When Ca2RuH6 (Fm-3m) is calculated with GW (G0W0 from r2SCAN), the calculated energy gap is 4.06 eV.